{"formula": "Ca₂NbIrO₆", "sg": "Fm-3m", "xc": "SevenNet-l3i5 (machine-learned potential)", "volume [Å³/atom]": 12.7}
{"formula": "COSe", "sg": "R3m", "case": "+4.5% biaxial strain in the (10-10) plane, other dimensions held", "xc": "DFT-LDA", "remark": "doubtful", "hole mass (harmonic mean over directions) [m_e]": 1.999}
{"formula": "Ga6InN2As5", "sg": "Cm", "xc": "GGA-PBEsol", "volume [Å³/atom]": 19.5}
{"formula": "Ti₂Co₃Al", "sg": "P4/mmm", "xc": "vdW-DF-C09", "net moment [μB/atom]": 0.25}
{"formula": "MnPtSi₂", "sg": "P2₁", "xc": "SOGGA", "net moment [μB/atom]": 0.27}
{"formula": "SrHOCl", "sg": "P63mc", "case": "+0.75% biaxial strain in the (11-20) plane", "xc": "MACE-MPA-0 (machine-learned potential)", "volume [Å³/atom]": 19.5}
{"formula": "RbNa₂Ag₃P₂", "sg": "R-3m", "xc": "PET-OMAD-S (machine-learned potential)", "shear modulus (Hill average) [GPa]": 15.49, "Young's modulus (Hill average) [GPa]": 40.18, "elastic constant C11 [GPa]": 51.58, "elastic constant C12 [GPa]": 24.70, "elastic constant C13 [GPa]": 22.25, "elastic constant C33 [GPa]": 55.64}
{"formula": "CaMgSc₈Cd₂Zn₄", "sg": "P2/m", "xc": "MACE-MPA-0 (machine-learned potential)", "lowest optical phonon at the zone centre (negative if imaginary) [cm⁻¹]": 33.73}
{"formula": "Fr₂AgCl₆", "sg": "Fm-3m", "case": "at 1.5 GPa", "xc": "MGGAC", "density of states within about 0.2 eV of the Fermi level [states/eV per atom]": 0.514}
{"formula": "BaP₃", "sg": "P2₁/c", "xc": "vdW-DF-C09", "remark": "doubtful", "hole mass (harmonic mean over directions) [m_e]": 0.672}
{"formula": "ordered CrS₁.₅Se₀.₅", "sg": "P3m1", "case": "ε_biax = -0.5% in the (0001) plane", "xc": "HSE06+D3(BJ)", "theoretical smallest direct gap [eV]": 0.887}
{"formula": "PbSnTe₂", "sg": "P4/mmm", "xc": "HSE", "theoretical band gap [eV]": 0.34}
{"formula": "ordered In₀.₅Ga₀.₅F₃", "sg": "R-3", "xc": "HSE", "remark": "doubtful", "hole mass (harmonic mean over directions) [m_e]": 3.984}
{"formula": "Ti₈SiC₃", "sg": "R-3m", "xc": "PET-OMat-S (machine-learned potential)", "remark": "without LO-TO splitting", "top optical phonon [cm-1]": 636}
{"formula": "V₂B", "sg": "I4/mcm", "xc": "PET-OMAD-S (machine-learned potential)", "elastic constant C44 [GPa]": 185.8, "Poisson's ratio (Hill average)": 0.213, "longitudinal speed of sound in a polycrystal [km/s]": 8.395, "transverse speed of sound in a polycrystal [km/s]": 5.066, "elastic Debye temperature [K]": 767.4}
{"formula": "MgLa₂GeO₆", "sg": "R-3", "case": "ε_biax = -1% in the (0001) plane", "xc": "HSE", "remark": "doubtful", "hole mass (harmonic mean over directions) [m_e]": 1.660}